Calculations on orthorhombic BaF2 (Pnma) with r²SCAN yield a vibrational frequency with the highest IR intensity of 148 cm⁻¹, an infrared intensity I_IR of the strongest IR-active phonon of 167 km/mol, a total infrared absorption intensity of 682 km/mol and an ω_LO,max of 377 cm⁻¹. Experimentally, BaF2 (fluorite, Fm-3m) has a zone-centre LO phonon of 334 cm⁻¹ (far-IR reflectance).